Calculated properties

Calculations on a hydroxyl's H at interstitial H (charge -1; with two electrons trapped on metals) in non-crystalline InGaZnO₄ formed by cooling at 270 kelvin per picosecond with r2SCAN meta-GGA (remark: such values missed their lab check, which had only other elements; a learned potential made the glass; some sites may ionize in a larger cell; some sites aren't minima in HSE06; most sites include a lasting rearrangement of the glass; most sites are probably less stable than at charge +1) yield a size of the quadrupole coupling C_Q of ²H (mean over 32 sites) of 0.247 MHz, a size of the quadrupole coupling C_Q of ²H (lowest of 32 sites) of 0.106 MHz, a size of the quadrupole coupling C_Q of ²H (highest of 32 sites) of 0.318 MHz, a scatter (1σ) of the size of the quadrupole coupling C_Q of ²H (over 32 sites) of 0.052 MHz, a size of the quadrupole coupling C_Q of ²H (mean over the 3 sites where its O is bonded to 2 Ga and 1 Zn) of 0.236 MHz and a size of the quadrupole coupling C_Q of ²H (mean over the 4 sites where its O is bonded to 2 In) of 0.229 MHz.